Within r²SCAN+rVV10, the reaction C5H13O3Si* + H2 → C5H14O3Si + H* at a full inhibitor layer of trimethoxy(propyl)silane (bound by Si(nPr)(OMe)3 + H* → SiC5H13O2* + CH4O; 2.0 per nm²) on OH-terminated amorphous TiO2 (4.1 OH nm⁻²) (cell footprint 1.46 nm²) (remark: one patch of a glass that a learned potential made) is found to have a length of the new H-Ti bond in the product of 1.72 Å.
Within B3LYP-D4/C-PCM, the first intermediate in the aqueous cleavage of the Si-Si bond of SiH-Si across the dimer of a nine-atom cage cut from Si(100) and capped with H (a cluster model of silicon) by OH⁻ (3 further explicit waters, etchant at 1 mol/L, associative path; at this point: adduct) is found to have a Si(central)–Si(leaving) bond length of 2.380 Å, a length of the new Si-O bond of 1.853 Å and an angle between the newly bound group and the leaving group at the reaction center of 93 deg.
Within r²SCAN-D4/SMD//B3LYP-D4, the breaking of the Si-N bond by HF2⁻(aq) in SiN_x modeled as the cluster Si(NHSiH3)(OH)2-NHSiH3 (plus 3 explicit H2O, etchant conc. 1 M, proceeding associatively) (remark: this method missed its lab check; the change with temperature is unreliable; ωB97M-V's Si-N barriers are far below those from measured etch rates) is found to have a log10 k (Eyring, per bond, k in s⁻¹, 80 °C, 1 M etchant) of 4.0.
Within DD-r²SCAN, a substitutional arsenic impurity at the oxygen site (As_O) in β-Ga2O3 [C2/m, no. 12] (oxygen site having 3 gallium neighbours, mean distance 1.91 Å, excess of spin-up over spin-down worth 1 μB at charge 0 and 0 μB at charge -1) (remark: one charge is never the lowest (negative U); such values missed their lab check) is found to have an E_rel (q = 0, from the q = -1 geometry) of 1.13 eV, a Huang–Rhys S of the final charge state 0 after a vertical transition at the geometry of charge state -1 of 39, a ħΩ (charge 0, 0/-1 configuration coordinate) of 24 meV, an E_rel (q = -1, from the q = 0 geometry) of 1.17 eV, a Huang–Rhys S of the final charge state -1 after a vertical transition at the geometry of charge state 0 of 38 and a ħΩ (charge -1, 0/-1 configuration coordinate) of 26 meV.
Within scalar-relativistic r²SCAN, an isolated pair of neutral Ge and Rb atoms (lowest electronic state found, spin-unrestricted) is found to have a ⟨S²⟩ value at R = 1.3 Å of 0.76, a ⟨S²⟩ value at R = 1.4 Å of 0.76, a ⟨S²⟩ value at R = 1.5 Å of 0.76, a ⟨S²⟩ value at R = 1.6 Å of 0.76, a ⟨S²⟩ value at R = 1.8 Å of 0.76 and a ⟨S²⟩ value at R = 2 Å of 0.76.
CH3NCH(O)O* dissociation into CH3N* and HCOO* on Cu(111) was studied in harmonic transition-state theory on RPBE//rev-vdW-DF2, where its log10 of the forward rate coefficient in s⁻¹ at 200 °C equals 10.3, its log10 of the forward rate coefficient in s⁻¹ at 300 °C equals 10.8, its log10 of the forward rate coefficient in s⁻¹ at 400 °C equals 11.2 and its log10 of the site-normalized backward rate constant in s⁻¹ at unit coverages, 300 °C equals -3.6.
Within r²SCAN+rVV10, a gain peak (mostly the umbrella of CH3 bonded to Si) in the infrared difference spectrum (after less before, reacting groups only, field normal to the surface, 20 cm-1 line width) of the step O-H* + O-SiMe2(NMe2)* → (O)2SiMe2* + HNMe2 (earlier: SiMe2(NMe2)2 binds at O-H and loses NMe2 as HNMe2) on amorphous SiO2 surface with 4.1 OH groups per nm² (cell covering 1.5 square nanometres) (remark: not checked against measurements; one small patch, and a learned potential made the glass; the product may have lower forms) is found to have an IR intensity increase ΔI per cell, as one line of the same peak height of 9.0 km/mol.
Within LAK on r²SCAN geometries, an O atom (bonded to 2 In and 1 Ga; 3.35 Å from the defect) at interstitial H (charge +1; as a hydroxyl; nearest metals Ga at 2.3 Å, Zn at 2.4 Å, Zn at 2.5 Å, Ga at 2.6 Å and Zn at 3.2 Å) in melt-quenched amorphous InGaZnO4 (quench rate 3 K/ps) (remark: such values missed their lab check; a learned potential made the glass) is found to have a NQCC C_Q for ¹⁷O of 5.36 MHz.
The O PKA in Al2O3 (corundum lattice, primary knock-on atom with 4 bonds to Al, 190-atom simulation cell at 0 K, initial velocity along [1 -0.64 -0.36 -0.5], 54° off the direction of a bond partner, impact parameter 0.7 Å for the O atom 2.6 Å ahead) was studied in r²SCAN molecular dynamics (remark: not checked against measurements), where its stored energy of the relaxed damage for a recoil energy of 32.6 eV equals 11.45 eV and its stored energy of the relaxed damage for a recoil energy of 35.7 eV equals 11.44 eV.
an N dangling bond (backed by two Si) with O in place of the N near the interface of Si3N4 on Si(001) (0.6 Å from interface 2 on the amorphous Si3N4 side) was studied in HSE06 (remark: one site in one model; shallow levels aren't counted), where its single stable charge state over the full range of E_F in the Si gap equals 0.00 e.
Within harmonic transition-state theory on r²SCAN+rVV10//rev-vdW-DF2, Ti(NH2)Br4(a) → Ti(NH)Br4(a) + H(a) on TiN(100)-N/Ti (remark: the same calculation in rev-vdW-DF2 missed its lab check on barriers) is found to have a log10 of the forward rate coefficient in s⁻¹ at 200 °C of 0.3, a log10 of the forward rate coefficient in s⁻¹ at 300 °C of 2.5, a log10 of the forward rate coefficient in s⁻¹ at 400 °C of 4.0 and a log10 of the site-normalized backward rate constant in s⁻¹ at unit coverages, 300 °C of 6.7.
a pair of neutral Rb and Sn atoms in vacuum (lowest-energy spin-unrestricted solution found) was studied in scalar-relativistic r²SCAN, where its 2M_S at R = 0.3 Å equals 3, its 2M_S at R = 0.35 Å equals 3, its 2M_S at R = 0.4 Å equals 3, its 2M_S at R = 0.45 Å equals 5, its 2M_S at R = 0.5 Å equals 3 and its 2M_S at R = 0.6 Å equals 5.
The recoil ejection of F from the surface of slab of Si(100)-(2×1) with each dimer atom capped by one H and 1.7 caps per nm² subsequently exchanged for F (outward normal impulse on an outermost fluorine atom bound to 1 surface silicon atom, recoil energy 6.778 eV, one trajectory in a 1.18 nm² simulation cell at 0 K) was studied in r²SCAN molecular dynamics, where its maximum restoring force on the F atom equals 3.85 eV/Å, its upward shift of the fluorine atom where the force is largest equals 0.45 Å, its trajectory angle to the surface normal upon detachment of the fluorine equals 16 deg, its lateral kinetic energy of the F atom as it clears the surface equals 0.07 eV, its kinetic energy of the substrate when F clears the surface equals 0.28 eV and its largest displacement of any substrate atom when the fluorine atom breaks free of the surface equals 0.46 Å.
Within r2SCAN, an O atom (bonded to 1 In and 2 Ga at 1.84 to 2.21 Å) in a-InGaZnO (In:Ga:Zn = 4:2:3) (melt-quench model no. 1, without defects) (remark: such values missed their lab check; a learned potential made the glass) is found to have a NQCC C_Q for ¹⁷O of -4.77 MHz and an EFG tensor asymmetry of 0.68.
the reactant complex of the gas-phase abstraction Ir(acac)(CO)2 + CH3 → Ir(CH3C(O)CHC(CH2)O)(CO)2 + CH4 (doublet; acac: acetylacetonate) was studied in ωB97M-V//ωB97X-D3(BJ) (remark: not checked against measurements), where its H(298 K) − ΣH(free reactants, 298 K) equals -4.5 kJ mol⁻¹.
the dissociation of adsorbed Al(CH3)Cl2 into adsorbed Al(CH3)Cl and Cl on Rh(211) was studied in r²SCAN+rVV10//rev-vdW-DF2 (remark: this method puts whole depositions too far uphill; the slab's lower magnetic state isn't used), where its ΔE of reaction with adsorbates at infinite separation equals -0.35 eV.